Computed values

Ti6Ga2C5 (P-3m1); r²SCAN; ΔHf: -0.86 eV/atom